crystal  system  method  total intrinsic atomic orbital charge on the outer waters [e]
[Ni(C2H4NO2)2(H2O)2](aq)  octahedral, triplet, ligand bound by 2 amine N and 2 carboxyl O; ligand, in any protonation state: glycinate  ωB97M-V/SMD//B3LYP-D4 with 12 explicit outer waters  -0.07
aqueous [Co(C2H8N2)(OH)(H2O)3]⁺  octahedral, quartet, ligand bound by 2 amine N; ligand, in any protonation state: ethylenediamine  ωB97M-V/SMD//B3LYP-D4 with 12 explicit outer waters  0.03
monoanion [SbF(OH)3]⁻ in water solution  SS-4 geometry, singlet spin state  ωB97M-V/SMD//B3LYP-D4 with 12 explicit outer waters  -0.36
Ga(H2PO4)(H2O)5²⁺ (aq)  octahedral, singlet, ligand bound by 1 phosphoryl O, protonated at phosphoryl O ×2; ligand, in any protonation state: phosphate  ωB97M-V/SMD//B3LYP-D4 with 12 explicit outer waters  0.84
aqueous [Ce(NH3)(H2O)8]³⁺  tricapped trigonal prismatic, doublet  ωB97M-V/SMD//B3LYP-D4 with 12 explicit outer waters  0.75
[VF4(H2O)2](aq)  spin-1/2 octahedral complex  ωB97M-V/SMD//B3LYP-D4 with 12 explicit outer waters  0.28
[Cu(C7H5O2)(H2O)5]⁺ in aqueous solution  octahedral, doublet, ligand bound by 1 carboxyl O; ligand, in any protonation state: benzoate  ωB97M-V/SMD//B3LYP-D4 with 12 explicit outer waters  0.31
[Ta(CH3O3S)(OH)4(H2O)](aq)  octahedral, singlet, ligand bound by 1 sulfuryl O; ligand, in any protonation state: methanesulfonate  ωB97M-V/SMD//B3LYP-D4 with 12 explicit outer waters  0.24